DFT results

Si(CH3)2 adsorbed on the Ni(111) surface / r²SCAN+rVV10//rev-vdW-DF2 (remark: the same calculation in rev-vdW-DF2 missed its lab check) / reaction energy to form it from the gases CH4, SiH4 and H2: -0.72 eV
N_O in amorphous In-Ga-Zn-O (In:Ga:Zn = 1:1:2), O site originally coordinated by two Ga (1.86, 1.88 Å) and one Zn (1.99 Å), Fermi level at the CBM, referenced to ½N2 and ½O2 / HISS (remark: a learned potential made the glass; not checked against measurements, and a related check on crystals missed; one site in one model) / E_form, charge state -1: 3.58 eV
a-In-Ga-Zn-O (In:Ga:Zn = 4:1:1) containing an F_i defect, fluoride site at q = -1, bond lengths F–In 2.18 and 2.20 Å, F–Zn 2.23 Å, EF at the CBM, relative to ½F2 / DFT-r2SCAN (remark: a learned potential made the glass; not checked against measurements; one site in one model) / E_form, charge state -1: -3.11 eV
molecular O2 interstitial defect in a-InGaZnO4, at a site next to a void, relaxing in charge state 0 to triplet O2 with one O not bonded to any metal and the other bonded to Zn at 2.25 Å, Fermi level at the CBM, relative to O2 gas / DD-PBE0 (remark: a learned potential made the glass; not checked against measurements, and a related check on crystals missed; without dispersion; one site in one model) / E_form, charge state 0: 1.59 eV / E_form, charge state -1: 0.35 eV / E_form, charge state -2: -0.48 eV